DFT results

* Mo6Ni7 (R-3m), (10-11) surface, 12.1 Å film: r²SCAN near-Fermi-level density of states (DOS, window half-width ≈ 0.2 eV) 1.209 states/eV per atom
* Ni3Co4Ir (P3m1, trigonal): HSE06 (remark: doubtful: it includes the strain energy of another functional's geometry) formation energy per atom -0.05 eV/atom
* Ni5Pt2(001) surface (I4/mmm, tetragonal), 12.0 Å film: r²SCAN near-Fermi-level density of states (DOS, window half-width ≈ 0.2 eV) 1.144 states/eV per atom, electron spin polarization in an energy window around E_F -64.62 %, maximum spin magnetic moment on a single atom 0.851 Bohr magnetons
* Al2Cu2S3Te (C2, monoclinic), P_S (site 1 of 2), 1 in 12: HSE06 calculated widest band gap in the vicinity of the Fermi level 1.446 eV, calculated energy of the lowest unoccupied state relative to the highest occupied state 0.000 eV, maximum spin magnetic moment on a single atom 0.197 Bohr magnetons
* MnNi5 (P-62m): r²SCAN formation energy per atom -0.08 eV/atom
* GaCr2C(11-20) surface (R3m, rhombohedral), 8.5 Å film: PBEsol mean nearest-neighbor separation 2.059 Å, height difference between the highest and lowest nuclei in the film 7.167 Å, smallest interatomic separation 1.858 Å
* YbOBr (P4/nmm), sheet, 1 layer: HSE06+D3(BJ) (remark: 4f levels left out) calculated bandgap energy 5.92 eV
* Sr3SSe2 (P-3m1, trigonal): WC effective mass of electrons 0.40 m₀